a (100)-oriented ThRhSi$_3$ surface (space group #107) (6.4 Å film) was studied in DFT (r2SCAN), where its workfunction equals 3.86 eV.
a (010)-oriented monoclinic Ba$_2$BiTaO$_6$ surface (12.1 Å film) was studied in DFT-PBEsol, where its ionization potential equals 5.19 eV.
Within DFT-PBE, a F atom occupying an O lattice site ($\mathrm{F_{O}}$) (site 2 of 4) in ordered LuTa$_{0.5}$Nb$_{0.5}$O$_4$ (space group #3) (1 in 16) is found to have an energy of substitution of 0.99 eV.
A freestanding sheet of Bi$_3$Sb$_2$AsSe$_3$Te$_6$ was studied in rVV10 (remark: doubtful: it includes the strain energy of another functional's geometry), where its formation energy per atom equals -0.07 eV/atom.